Calculated properties

SrAlIO6 in P312 by r2SCAN → ρ 4.71 g cm⁻³, decomposition energy (negative if stable) -64 meV/atom, energy of cohesion 4.59 eV atom⁻¹
CaV2O5 in Pmmn by r2SCAN+U → mean atomic volume 12.5 Å^3/atom
CoMnO3 in R-3 by r2SCAN → mean atomic volume 9.5 Å^3/atom
HoMnSn2 in Pbam by r2SCAN → mean atomic volume 22.8 Å^3/atom